First-principles data

missing oxygen atom with 2 added fluorine atoms near the GaN(0001)/Al2O3 interface, N-face (000-1) GaN/a-Al2O3 interface 2, 1.1 Å into the Al2O3
functional: DFT-HSE06
remark: one site in one model; the defect moves or rebonds away from this site; not checked against measurements
binding energy (positive if bound) relative to 2 separate atoms of interstitial F 5.2 Å into the amorphous Al2O3 (Fermi level at mid-gap of GaN): 3.04 eV
binding energy (positive if bound) relative to 2 separate atoms of interstitial F 5.2 Å into the amorphous Al2O3 (Fermi level at the CBM of GaN): -0.17 eV